Calculated properties

| Crystal | Space group | Theory | Unscreened plasma energy of free electrons [eV] | Least unscreened plasma energy over polarisations [eV] | Lowest plasmon [eV] | Plasmonic quality −ε1/ε2 at 633 nm | Sunlight absorbed by an opaque piece [%] | Daylight through a 10 nm film [%] |
|---|---|---|---|---|---|---|---|---|
| KPb2 | P63/mmc, hexagonal | r2SCAN | 4.31 | 4.03 | 10.42 | 0.82 | 32 | 34 |